Relaxed structures from a DFT study of these cases:
- an O vacancy with added H near the interface of orthorhombic Hf0.5Zr0.5O2(100) on amorphous Al2O3
- an O vacancy near the interface of orthorhombic Hf0.5Zr0.5O2(100) on amorphous Al2O3

They can include metastable forms and reference structures, such as a clean host or a free molecule. Learned potentials proposed many of the starting structures, and made any amorphous part.

A periodic cell (Al54HHf25O180Zr25, charge +2, net moment 1 μB), relaxed in r2SCAN:
285
Lattice="11.3069 0 0 0.0483 11.343 0 0 0 24.4208" pbc="T T T"
O 6.208 1.589 0.093
O 7.115 3.967 0.066
O 3.63 8.188 0.108
O 7.518 8.705 0.098
O 4.497 10.768 0.077
O 1.408 3.403 0.178
O 4.696 4.483 0.211
O 8.63 6.129 0.16
O 8.942 2.174 0.449
O 10.082 10.086 0.37
O 11.135 6.457 0.509
O 1.811 10.987 0.52
Zr 6.428 11.095 0.925
Zr 4.152 6.391 1.037
Zr 1.924 1.639 1.141
Zr 8.87 4.273 1.146
Zr 11.105 8.328 1.22
Hf 5.552 3.05 1.448
Hf 1.087 5.077 1.407
Hf 9.876 0.631 1.531
Hf 7.551 7.236 1.492
Hf 3.257 9.744 1.451
O 3.799 1.831 1.804
O 8.175 10.96 1.953
O 10.659 4.047 2.055
O 1.553 8.616 2.056
O 5.928 6.201 2.221
O 9.445 7.946 2.414
O 0.414 1.162 2.493
O 2.8 5.665 2.519
O 5.091 10.238 2.467
O 7.317 3.436 2.559
O 6.078 1.234 2.696
O 3.868 8.027 2.737
O 1.638 3.418 2.784
O 8.374 5.699 2.794
O 10.583 10.301 2.845
O 0.374 6.436 3.094
O 7.098 8.566 3.101
O 2.647 10.975 3.109
O 9.395 1.79 3.191
O 4.883 3.964 3.204
Zr 4.356 0.677 3.704
Zr 8.804 9.696 3.688
Zr 11.145 2.928 3.767
Zr 6.59 5.166 3.849
Zr 2.115 7.466 3.775
Hf 7.563 1.881 4.052
Hf 3.077 4.126 4.091
Hf 9.882 6.421 4.062
Hf 5.33 8.698 4.077
Hf 0.808 10.941 4.08
O 3.182 2.063 4.626
O 0.955 8.908 4.64
O 7.718 11.155 4.613
O 10.005 4.388 4.651
O 5.452 6.659 4.696
O 0.159 1.322 5.133
O 2.42 5.867 5.116
O 9.222 8.147 5.093
O 4.694 10.436 5.125
O 6.943 3.573 5.174
O 5.805 1.353 5.359
O 1.304 3.604 5.393
O 8.088 5.886 5.392
O 3.563 8.174 5.396
O 10.37 10.427 5.415
O 8.858 2.075 5.805
O 4.356 4.35 5.829
O 11.136 6.629 5.814
O 6.63 8.899 5.809
O 2.09 11.124 5.847
Zr 1.959 1.841 6.385
Zr 8.748 4.13 6.386
Zr 4.24 6.421 6.39
Zr 11.026 8.699 6.382
Zr 6.52 10.953 6.368
Hf 10 0.669 6.704
Hf 5.503 2.931 6.707
Hf 0.982 5.209 6.684
Hf 7.78 7.488 6.704
Hf 3.273 9.754 6.743
O 3.792 1.782 7.298
O 10.584 4.085 7.296
O 6.081 6.362 7.28
O 1.558 8.613 7.294
O 8.34 10.866 7.286
O 7.247 3.487 7.741
O 2.73 5.734 7.691
O 0.461 1.194 7.758
O 9.547 8.007 7.765
O 5.073 10.258 7.809
O 6.158 1.217 8.012
O 1.641 3.456 8.01
O 8.457 5.731 8.008
O 10.685 10.279 8.019
O 3.937 8.006 8.05
O 9.388 1.876 8.441
O 4.912 4.11 8.469
O 0.404 6.315 8.5
O 7.184 8.576 8.493
O 2.711 10.84 8.528
Zr 4.396 0.664 9.021
Zr 11.103 2.96 8.988
Zr 6.616 5.253 8.997
Zr 2.134 7.455 8.992
Zr 8.899 9.773 9.033
Hf 3.106 4.105 9.292
Hf 9.896 6.428 9.33
Hf 0.838 10.948 9.341
Hf 7.595 1.96 9.356
Hf 5.394 8.681 9.412
O 3.347 2.149 9.947
O 7.774 11.257 9.907
O 10.066 4.425 10.044
O 5.47 6.662 9.991
O 0.929 8.835 9.95
O 2.584 5.828 10.222
O 7.041 3.691 10.308
O 11.269 1.306 10.351
O 9.301 8.159 10.409
O 4.723 10.436 10.541
O 1.289 3.595 10.63
O 8.075 5.958 10.565
O 10.342 10.444 10.649
O 5.799 1.439 10.69
O 3.527 8.149 10.731
O 6.797 8.996 11.086
O 8.784 2.091 11.187
Zr 1.835 1.663 11.335
O 4.437 4.349 11.349
O 11.048 6.651 11.278
O 1.927 10.908 11.268
Zr 11.061 8.754 11.609
Zr 6.637 11.019 11.614
Zr 8.566 4.189 11.665
Zr 4.062 6.337 11.658
Hf 0.692 5.026 11.93
Hf 7.873 7.434 11.88
Hf 10.036 0.75 12.043
Hf 3.266 9.689 12.031
Hf 5.259 2.724 12.26
O 5.972 7.151 12.62
O 8.474 10.798 12.641
O 3.4 1.831 12.68
O 10.365 4.105 12.72
O 2.258 5.98 12.682
O 1.447 8.575 12.836
H 5.655 8.997 12.838
O 0.402 1.619 12.908
O 7.06 3.408 13.01
O 8.21 5.787 13.136
O 6.132 0.908 13.211
O 9.333 8.185 13.247
O 5.254 9.835 13.155
O 10.935 10.311 13.295
O 3.74 7.635 13.601
O 1.328 3.866 13.822
O 9.446 1.894 13.882
O 2.918 10.373 13.926
Al 10.968 2.915 13.959
Al 9.276 9.896 14.01
Al 2.761 2.734 14.071
Al 2.02 7.107 14.088
O 4.334 3.558 14.157
Al 5.325 7.27 14.223
Al 7.93 2.628 14.324
Al 1.219 9.861 14.258
O 0.223 6.344 14.497
Al 6.502 0.21 14.795
Al 7.666 5.531 14.795
Al 10.059 7.331 14.777
O 5.839 5.725 14.881
Al 4.273 9.835 15.003
O 7.939 10.417 15.155
Al 4.334 4.826 15.311
O 2.724 5.676 15.317
O 1.605 8.362 15.341
O 8.196 3.999 15.422
Al 0.961 4.896 15.417
O 7.076 1.684 15.473
O 2.189 2.132 15.525
O 5.527 8.441 15.458
O 10.18 8.995 15.46
O 10.847 3.768 15.611
O 8.758 6.606 15.711
O 0.828 10.924 15.673
O 5.159 11.189 15.757
Al 1.609 0.911 16.527
O 3.349 9.794 16.516
Al 9.434 3.837 16.719
Al 11.122 9.897 16.673
Al 8.293 10.197 16.91
Al 2.274 8.554 16.991
O 4.356 4.712 17.052
Al 6.181 8.083 17.095
Al 7.367 1.89 17.169
O 1.163 5.176 17.247
O 9.107 2.206 17.352
O 6.625 6.371 17.438
O 7.895 8.559 17.372
O 9.866 10.803 17.447
Al 4.381 10.949 17.465
Al 2.896 5.569 17.605
O 7.324 0.173 17.675
Al 8.575 6.817 17.712
O 2.804 0.577 17.791
O 0.45 1.327 17.798
O 6.49 3.177 17.783
O 3.163 7.287 17.772
Al 5.916 4.771 17.928
O 0.832 9.141 17.884
O 5.373 9.366 17.943
O 9.084 5.03 17.97
O 10.355 7.155 18.224
Al 10.097 1.064 18.346
Al 0.192 5.826 18.591
O 5.103 0.305 18.942
Al 1.671 1.055 19.162
Al 0.081 8.3 19.329
Al 6.923 0.069 19.399
O 3.133 5.315 19.388
O 1.241 6.952 19.473
Al 5.036 9.166 19.636
O 1.719 2.814 19.75
O 5.875 4.867 19.683
O 8.016 6.751 19.695
O 10.241 2.125 19.818
O 10.879 4.733 19.819
Al 3.086 7.202 19.813
O 3.256 9.154 19.845
O 8.878 0.178 19.876
O 5.035 7.429 19.869
Al 9.075 5.103 19.996
O 0.553 11.16 19.98
O 9.853 8.873 20.138
O 6.867 1.585 20.318
O 4.488 2.788 20.347
O 8.129 3.683 20.313
Al 3.092 3.833 20.295
Al 6.339 6.393 20.337
O 6.451 10.011 20.333
Al 4.474 1.036 20.409
Al 0.134 3.197 20.431
O 2.802 0.497 20.46
Al 6.301 3.327 20.523
Al 8.639 1.973 20.625
Al 2.082 10.21 20.736
Al 10.285 10.559 20.656
O 0.85 8.908 20.971
Al 8.926 7.683 21.153
O 9.319 5.98 21.586
O 3.057 7.16 21.807
O 5.022 0.28 21.94
O 2.55 4.279 21.964
O 7.753 8.699 22.027
O 0.25 2.765 22.139
O 6.443 6.227 22.074
Al 6.344 10.294 22.089
O 6.272 3.478 22.311
O 8.771 2.039 22.387
O 0.479 6.341 22.438
Al 0.29 8.099 22.418
O 2.796 10.096 22.409
O 10.297 10.57 22.401
O 5.307 8.886 22.522
Al 2.14 5.89 22.643
Al 3.606 8.554 22.8
Al 1.818 2.977 22.939
O 9.881 7.987 22.898
Al 3.666 0.139 23.088
Al 6.596 7.77 23.094
Al 10.071 5.998 23.3
O 2.752 1.591 23.389
Al 7.361 2.467 23.442
Al 10.206 2.471 23.404
Al 6.064 4.961 23.402
Al 8.856 9.588 23.401
O 7.452 10.882 23.362
O 10.039 4.223 23.775
O 0.827 8.943 23.828
Al 0.255 10.685 23.815
O 11.147 1.105 24.235
O 5.928 6.683 24.321
O 2.421 5.842 24.372

A periodic cell (Al54HHf25O180Zr25, charge -1), relaxed in r2SCAN:
285
Lattice="11.3069 0 0 0.0483 11.343 0 0 0 24.4208" pbc="T T T"
O 6.189 1.591 0.091
O 7.105 3.962 0.061
O 3.619 8.179 0.109
O 7.53 8.671 0.095
O 4.482 10.767 0.087
O 1.391 3.4 0.158
O 4.684 4.472 0.211
O 8.621 6.112 0.157
O 10.075 10.07 0.378
O 8.935 2.164 0.459
O 11.124 6.442 0.507
O 1.802 10.982 0.521
Zr 6.409 11.107 0.954
Zr 1.905 1.643 1.143
Zr 4.143 6.387 1.052
Zr 8.859 4.256 1.157
Zr 11.096 8.307 1.236
Hf 1.077 5.064 1.419
Hf 9.863 0.615 1.549
Hf 5.536 3.046 1.462
Hf 7.551 7.217 1.506
Hf 3.249 9.733 1.462
O 3.78 1.819 1.795
O 10.654 4.018 2.044
O 8.16 10.945 1.954
O 1.549 8.593 2.052
O 5.934 6.16 2.211
O 9.439 7.928 2.422
O 0.406 1.142 2.495
O 2.793 5.644 2.524
O 5.085 10.222 2.469
O 7.306 3.415 2.562
O 6.058 1.222 2.699
O 3.869 8.004 2.721
O 1.627 3.399 2.779
O 8.372 5.676 2.79
O 10.563 10.291 2.857
O 0.365 6.408 3.086
O 7.093 8.544 3.1
O 2.638 10.943 3.119
O 9.378 1.77 3.196
O 4.866 3.942 3.209
Zr 4.342 0.654 3.733
Zr 8.795 9.683 3.727
Zr 11.136 2.905 3.785
Zr 2.113 7.439 3.788
Zr 6.59 5.138 3.872
Hf 7.55 1.855 4.087
Hf 3.065 4.096 4.12
Hf 9.875 6.391 4.086
Hf 5.331 8.668 4.094
Hf 0.798 10.913 4.109
O 3.153 2.028 4.629
O 9.981 4.35 4.636
O 0.934 8.876 4.624
O 7.695 11.136 4.62
O 5.438 6.62 4.678
O 0.136 1.299 5.133
O 2.4 5.838 5.124
O 9.206 8.122 5.098
O 4.68 10.405 5.124
O 6.919 3.546 5.19
O 5.77 1.325 5.366
O 1.286 3.581 5.398
O 8.093 5.856 5.383
O 3.562 8.123 5.354
O 10.355 10.397 5.42
O 8.835 2.042 5.814
O 4.323 4.291 5.833
O 11.108 6.58 5.809
O 6.612 8.87 5.806
O 2.064 11.089 5.86
Zr 1.913 1.824 6.417
Zr 8.738 4.104 6.423
Zr 4.232 6.37 6.413
Zr 11.007 8.67 6.416
Zr 6.481 10.945 6.436
Hf 9.972 0.632 6.746
Hf 0.963 5.183 6.732
Hf 7.765 7.462 6.724
Hf 3.267 9.68 6.721
Hf 5.489 2.879 6.774
O 6.095 6.29 7.223
O 1.547 8.493 7.222
O 10.585 4.013 7.283
O 8.321 10.827 7.293
O 3.721 1.722 7.354
O 7.245 3.453 7.75
O 2.727 5.701 7.713
O 0.437 1.158 7.751
O 9.537 7.978 7.772
O 5.049 10.219 7.817
O 6.118 1.189 8.008
O 1.645 3.427 8.045
O 8.453 5.706 8.003
O 3.935 7.958 7.978
O 10.691 10.25 8.032
O 4.892 4.088 8.441
O 9.374 1.81 8.461
O 0.368 6.294 8.475
O 7.17 8.534 8.472
O 2.681 10.54 8.518
Zr 11.111 2.894 9.035
Zr 6.602 5.23 9.016
Zr 2.127 7.448 8.99
Zr 4.131 0.577 9.089
Zr 8.906 9.742 9.078
Hf 7.547 1.876 9.388
Hf 3.121 4.104 9.367
Hf 9.878 6.414 9.366
Hf 5.375 8.654 9.408
Hf 0.892 10.924 9.405
O 5.356 6.619 9.819
O 0.895 8.786 9.925
O 7.781 11.182 9.943
O 10.056 4.406 9.998
O 3.615 2.261 10.21
O 2.422 5.799 10.249
O 6.981 3.642 10.306
O 11.302 1.274 10.393
O 9.284 8.143 10.443
O 1.315 3.516 10.641
O 8.034 5.943 10.572
O 4.691 10.398 10.597
O 5.881 1.333 10.723
O 3.489 8.141 10.67
O 10.358 10.431 10.675
O 6.76 8.927 11.037
O 8.815 2.096 11.161
O 11.068 6.636 11.245
Zr 1.922 1.598 11.338
O 4.391 4.402 11.266
O 1.941 10.819 11.364
Zr 11.075 8.746 11.635
Zr 8.559 4.185 11.658
Zr 4.047 6.357 11.655
Zr 6.577 10.918 11.696
Hf 0.772 5.049 11.873
Hf 7.84 7.454 11.968
Hf 10.042 0.757 12.058
Hf 5.215 2.727 12.091
Hf 3.381 9.599 12.15
O 5.879 6.883 12.338
O 10.417 4.147 12.64
O 8.47 10.763 12.646
O 2.27 5.996 12.736
O 3.414 1.895 12.761
O 0.39 1.644 12.911
O 7.005 3.424 12.928
O 1.426 8.576 12.887
O 8.29 5.772 13.13
O 6.127 0.921 13.216
O 9.524 8.182 13.223
O 5.26 9.767 13.277
O 10.928 10.37 13.337
O 3.774 7.733 13.471
O 9.391 2.01 13.849
H 7.261 8.126 13.8
Al 10.952 2.976 13.907
O 1.336 3.901 13.862
Al 5.581 7.78 13.887
Al 9.267 9.883 14.011
O 2.889 10.444 13.963
Al 2.837 2.868 14.122
O 4.337 3.796 14.094
Al 2.057 7.181 14.094
Al 7.839 2.699 14.288
Al 1.208 9.931 14.253
O 0.256 6.4 14.533
Al 6.488 0.231 14.787
Al 7.631 5.687 14.758
O 5.888 6.054 14.778
Al 10.106 7.369 14.783
Al 4.277 9.928 15.011
Al 4.431 5.133 15.178
O 7.965 10.49 15.179
O 8.068 4.094 15.396
Al 0.947 4.95 15.395
O 2.731 5.816 15.362
O 1.611 8.435 15.358
O 7.058 1.722 15.471
O 5.36 8.498 15.504
O 10.161 9.034 15.509
O 2.298 2.191 15.565
O 10.793 3.85 15.57
O 8.827 6.62 15.736
O 0.825 10.989 15.7
O 5.173 11.264 15.818
Al 1.679 0.955 16.517
O 3.317 9.901 16.546
Al 9.357 3.939 16.634
Al 11.128 9.945 16.685
O 4.437 4.846 16.937
Al 8.303 10.242 16.915
Al 6.149 8.117 17.029
Al 2.283 8.622 16.99
Al 7.346 1.923 17.16
O 1.169 5.186 17.229
O 9.095 2.288 17.278
O 6.648 6.419 17.439
O 7.882 8.601 17.352
Al 2.923 5.62 17.474
O 9.879 10.87 17.484
Al 4.397 10.989 17.485
O 7.358 0.222 17.72
Al 8.564 6.852 17.677
O 2.828 0.637 17.832
O 0.498 1.397 17.777
O 6.467 3.179 17.844
O 3.128 7.336 17.794
Al 5.936 4.807 17.889
O 0.817 9.16 17.9
O 9.016 5.051 17.968
O 5.373 9.384 17.956
Al 10.137 1.186 18.209
O 10.353 7.139 18.247
Al 0.216 5.818 18.587
O 5.109 0.317 18.968
Al 1.682 1.064 19.174
O 3.13 5.306 19.302
Al 0.076 8.296 19.334
Al 6.924 0.066 19.437
O 1.227 6.943 19.504
Al 5.015 9.169 19.631
O 5.878 4.894 19.66
O 8.002 6.779 19.708
O 10.196 2.075 19.779
O 1.69 2.813 19.768
O 10.856 4.701 19.777
Al 3.074 7.195 19.769
O 5.008 7.433 19.88
O 3.24 9.162 19.851
O 8.77 0.133 20.039
Al 9.053 5.107 19.957
O 0.555 11.175 19.996
O 9.854 8.878 20.141
O 6.814 1.6 20.344
O 4.463 2.812 20.342
O 8.13 3.671 20.309
Al 3.065 3.854 20.257
Al 6.328 6.414 20.33
Al 4.486 1.057 20.429
Al 0.086 3.166 20.41
O 6.412 10.005 20.356
O 2.807 0.506 20.484
Al 6.287 3.349 20.489
Al 8.598 1.938 20.635
Al 2.074 10.216 20.744
Al 10.262 10.576 20.66
O 0.848 8.909 20.98
Al 8.919 7.681 21.144
O 9.326 5.972 21.565
O 3.054 7.15 21.81
O 2.523 4.283 21.942
O 5.017 0.289 21.966
O 7.75 8.697 22.028
O 0.214 2.745 22.123
O 6.438 6.23 22.07
Al 6.333 10.292 22.107
O 6.253 3.495 22.294
O 8.745 2.041 22.396
O 0.472 6.338 22.442
Al 0.28 8.098 22.42
O 2.792 10.087 22.417
O 10.308 10.557 22.411
O 5.304 8.882 22.546
Al 2.132 5.889 22.648
Al 3.602 8.542 22.802
Al 1.791 2.97 22.916
O 9.872 7.974 22.896
Al 3.65 0.135 23.099
Al 6.598 7.764 23.102
Al 10.06 5.986 23.295
O 2.727 1.587 23.376
Al 7.325 2.475 23.43
Al 10.181 2.458 23.416
Al 6.049 4.964 23.404
Al 8.849 9.575 23.409
O 7.442 10.867 23.384
O 10.025 4.211 23.769
O 0.818 8.929 23.837
Al 0.248 10.671 23.828
O 11.132 1.095 24.24
O 5.91 6.675 24.316
O 2.414 5.833 24.377

A periodic cell (Al54HHf25O180Zr25, charge +3), relaxed in r2SCAN:
285
Lattice="11.3069 0 0 0.0483 11.343 0 0 0 24.4208" pbc="T T T"
O 6.201 1.573 0.091
O 7.106 3.951 0.065
O 3.625 8.179 0.106
O 7.506 8.706 0.107
O 4.487 10.765 0.075
O 1.403 3.392 0.179
O 4.69 4.473 0.213
O 8.621 6.12 0.158
O 8.936 2.161 0.449
O 10.072 10.085 0.367
O 11.127 6.447 0.518
O 1.796 10.975 0.529
Zr 6.423 11.07 0.905
Zr 4.142 6.378 1.032
Zr 1.912 1.624 1.133
Zr 8.862 4.26 1.135
Zr 11.094 8.327 1.209
Hf 5.54 3.031 1.441
Hf 1.077 5.062 1.404
Hf 3.244 9.731 1.441
Hf 9.865 0.621 1.523
Hf 7.538 7.222 1.486
O 3.787 1.815 1.81
O 8.165 10.945 1.96
O 10.647 4.032 2.058
O 1.537 8.6 2.062
O 5.912 6.195 2.229
O 9.436 7.93 2.414
O 0.4 1.147 2.491
O 2.789 5.649 2.527
O 5.079 10.218 2.464
O 7.301 3.421 2.559
O 6.068 1.215 2.694
O 3.852 8.01 2.739
O 1.626 3.402 2.787
O 8.361 5.682 2.79
O 10.576 10.277 2.84
O 0.366 6.407 3.109
O 7.087 8.547 3.107
O 2.635 10.956 3.11
O 9.381 1.772 3.194
O 4.87 3.945 3.209
Zr 4.341 0.66 3.688
Zr 8.791 9.68 3.673
Zr 11.131 2.91 3.756
Zr 6.575 5.147 3.838
Zr 2.102 7.442 3.768
Hf 7.546 1.864 4.039
Hf 9.866 6.402 4.048
Hf 3.063 4.107 4.088
Hf 5.314 8.678 4.066
Hf 0.796 10.919 4.066
O 3.166 2.043 4.627
O 9.985 4.368 4.648
O 7.709 11.137 4.622
O 5.433 6.636 4.706
O 0.944 8.883 4.652
O 0.143 1.299 5.123
O 2.405 5.847 5.136
O 9.207 8.125 5.094
O 4.678 10.414 5.122
O 6.928 3.555 5.177
O 5.787 1.334 5.355
O 1.289 3.584 5.403
O 8.068 5.87 5.386
O 3.544 8.152 5.405
O 10.354 10.401 5.412
O 8.842 2.06 5.809
O 4.335 4.329 5.842
O 11.114 6.599 5.824
O 6.609 8.879 5.816
O 2.076 11.104 5.84
Zr 1.941 1.816 6.37
Zr 8.741 4.118 6.365
Zr 4.223 6.394 6.387
Zr 11.005 8.664 6.364
Zr 6.503 10.933 6.35
Hf 9.979 0.651 6.678
Hf 5.488 2.908 6.697
Hf 0.969 5.185 6.689
Hf 7.76 7.465 6.692
Hf 3.253 9.733 6.724
O 3.775 1.77 7.293
O 10.571 4.058 7.29
O 6.063 6.332 7.286
O 1.533 8.606 7.321
O 8.321 10.849 7.293
O 0.439 1.15 7.738
O 7.24 3.463 7.745
O 2.722 5.7 7.732
O 9.517 7.986 7.771
O 5.04 10.243 7.805
O 6.146 1.198 8.011
O 1.596 3.433 8.039
O 8.445 5.714 8
O 10.656 10.226 8.014
O 3.906 7.989 8.069
O 9.388 1.836 8.449
O 4.894 4.054 8.495
O 0.388 6.319 8.502
O 7.162 8.569 8.497
O 2.674 10.852 8.511
Zr 4.379 0.651 9.003
Zr 11.062 2.957 9.001
Zr 6.625 5.205 8.977
Zr 2.108 7.438 9.004
Zr 8.853 9.756 9.026
Hf 7.586 1.952 9.342
Hf 3.073 4.071 9.296
Hf 9.877 6.428 9.321
Hf 0.797 10.902 9.256
Hf 5.365 8.683 9.395
O 3.183 2.054 9.909
O 7.751 11.255 9.918
O 10.01 4.424 9.986
O 5.468 6.628 9.959
O 0.952 8.864 9.977
O 0.13 1.282 10.295
O 7.06 3.673 10.326
O 2.518 5.794 10.278
O 9.296 8.153 10.434
O 4.728 10.426 10.494
O 8.062 5.963 10.575
O 10.347 10.468 10.634
O 5.752 1.446 10.69
O 1.284 3.615 10.727
O 3.559 8.129 10.778
O 8.868 2.103 11.137
O 6.782 8.973 11.093
O 2.009 11.029 11.16
O 4.408 4.267 11.282
O 11.107 6.672 11.28
Zr 1.845 1.715 11.456
Zr 4.159 6.264 11.565
Zr 11.041 8.765 11.622
Zr 6.603 11.007 11.61
Zr 8.618 4.202 11.665
Hf 7.848 7.431 11.893
Hf 10.026 0.748 12.037
Hf 0.861 5.149 11.995
Hf 3.228 9.727 12.015
Hf 5.313 2.715 12.288
O 5.852 7.132 12.628
O 8.479 10.828 12.626
O 3.388 1.896 12.732
O 10.448 4.188 12.662
H 5.577 8.983 12.738
O 2.471 6.122 12.777
O 1.47 8.641 12.823
O 0.408 1.651 12.915
O 7.096 3.394 12.992
O 8.171 5.803 13.145
O 5.218 9.838 13.059
O 6.109 0.899 13.203
O 9.343 8.199 13.237
O 10.931 10.343 13.283
O 9.456 1.962 13.832
O 1.391 3.912 13.8
Al 10.972 2.994 13.922
O 2.887 10.486 13.876
Al 9.268 9.916 14.014
Al 2.821 2.806 14.147
O 3.741 7.978 14.061
O 4.393 3.608 14.172
Al 2.076 7.199 14.194
Al 7.942 2.653 14.342
Al 5.349 7.325 14.29
Al 1.216 9.937 14.26
O 0.281 6.367 14.455
Al 6.481 0.211 14.811
Al 7.688 5.576 14.836
Al 10.11 7.367 14.785
O 5.859 5.764 14.906
Al 4.235 9.721 14.929
O 7.962 10.469 15.149
Al 4.371 4.868 15.344
O 8.21 4.025 15.423
Al 0.993 4.92 15.436
O 2.744 5.7 15.36
O 1.472 8.439 15.387
O 5.807 8.511 15.426
O 7.058 1.702 15.46
O 10.16 9.041 15.457
O 2.2 2.241 15.591
O 10.861 3.811 15.573
O 8.826 6.618 15.716
O 0.821 10.997 15.663
O 5.113 11.146 15.694
Al 1.616 0.964 16.53
O 3.368 9.728 16.477
Al 9.459 3.856 16.716
Al 11.154 9.915 16.663
Al 8.34 10.214 16.899
Al 2.257 8.56 17.019
O 4.386 4.736 17.076
Al 6.279 8.111 17.085
Al 7.385 1.899 17.161
O 9.131 2.215 17.316
O 1.167 5.176 17.26
O 6.687 6.383 17.429
O 7.974 8.582 17.411
O 9.902 10.83 17.441
Al 4.386 10.912 17.414
Al 2.906 5.566 17.626
O 7.343 0.181 17.653
Al 8.62 6.829 17.74
O 2.803 0.536 17.765
O 0.47 1.37 17.807
O 6.526 3.201 17.767
O 3.142 7.284 17.782
Al 5.956 4.793 17.934
O 0.835 9.173 17.91
O 5.39 9.343 17.922
O 9.123 5.035 17.977
O 10.385 7.162 18.232
Al 10.118 1.083 18.334
Al 0.203 5.823 18.615
O 5.107 0.285 18.902
Al 1.689 1.047 19.159
Al 0.091 8.306 19.342
Al 6.929 0.056 19.377
O 3.134 5.31 19.404
O 1.246 6.954 19.495
Al 5.038 9.158 19.613
O 5.888 4.871 19.684
O 8.031 6.747 19.704
O 10.233 2.126 19.812
O 1.728 2.803 19.759
O 10.889 4.729 19.841
Al 3.089 7.2 19.825
O 3.26 9.148 19.84
O 8.872 0.172 19.877
O 5.039 7.424 19.872
Al 9.085 5.092 20.016
O 0.56 11.17 19.985
O 9.86 8.87 20.15
O 6.857 1.578 20.295
O 4.496 2.781 20.331
O 8.129 3.675 20.315
Al 3.098 3.824 20.302
Al 6.346 6.396 20.345
O 6.452 10.002 20.319
O 2.825 0.487 20.445
Al 4.5 1.025 20.381
Al 0.139 3.182 20.431
Al 6.301 3.325 20.517
Al 8.632 1.96 20.62
Al 2.092 10.21 20.733
Al 10.287 10.563 20.653
O 0.857 8.915 20.98
Al 8.93 7.68 21.159
O 9.318 5.976 21.599
O 3.058 7.155 21.813
O 5.035 0.276 21.927
O 2.554 4.271 21.971
O 7.752 8.694 22.03
O 0.248 2.751 22.14
O 6.443 6.222 22.081
Al 6.349 10.283 22.074
O 6.264 3.47 22.307
O 8.762 2.029 22.384
O 0.477 6.339 22.446
Al 0.29 8.097 22.419
O 2.799 10.096 22.409
O 10.294 10.569 22.4
O 5.309 8.884 22.527
Al 2.138 5.884 22.644
Al 3.607 8.553 22.798
Al 1.816 2.967 22.938
O 9.88 7.985 22.909
Al 3.678 0.14 23.072
Al 6.592 7.765 23.098
Al 10.072 5.992 23.304
O 2.748 1.579 23.393
Al 7.348 2.454 23.433
Al 10.2 2.461 23.398
Al 6.061 4.951 23.399
Al 8.855 9.585 23.395
O 7.448 10.876 23.358
O 10.037 4.213 23.778
O 0.824 8.939 23.832
Al 0.25 10.681 23.809
O 11.143 1.099 24.236
O 5.925 6.675 24.328
O 2.413 5.832 24.377
